- Sr3ZnO4 [Cmmm]: r2SCAN meta-GGA hole mass (along a) 0.98 m_e, hole mass (along c) 0.99 m_e, hole mass (along b) 7.9 m_e
- C₇H₇IO₂ [P2₁]: r2SCAN+rVV10 hole mass (along b) 2.0 m_e, hole mass (at 6° from the normal to the bc plane) 4.5 m_e, hole mass (at 6° from c) 16 m_e
- PbMg₃Br₈ [R-3m]: r2SCAN+rVV10 hole mass (in the ab plane) 1.0 m_e, hole mass (along c) 4.9 m_e
- Li₂ScPuSe₄ [P2/m]: r2SCAN meta-GGA hole mass (along b) 0.26 m_e, hole mass (at 2° from c) 0.78 m_e, hole mass (at 2° from the normal to the bc plane) 17 m_e
- K₂NaAlAs₂ [Ibam]: r2SCAN+rVV10 hole mass (along c) 0.91 m_e, hole mass (along a) 2.5 m_e
- RaH2SiP4O14 [P-1]: r2SCAN meta-GGA hole mass (at 15° from [110]) 4.8 m_e, hole mass (at 12° from the normal to the ab plane) 9.1 m_e, hole mass (at 11° from [1−10]) 27 m_e
- Nd2AlO3N [I4mm]: r2SCAN meta-GGA hole mass (in the ab plane) 0.46 m_e, hole mass (along c) 27 m_e
- C₃₆H₂₆Cl₂N₂O₈ [P-1]: r2SCAN+rVV10 hole mass (at 2° from a) 1.1 m_e, hole mass (at 12° from [11−1]) 16 m_e, hole mass (at 22° from [111]) 46 m_e